According to r2SCAN, CdHgVO4 (Cm) has a ⟨d_NN⟩ (Hg site, 5-fold coordination) of 2.643 Å.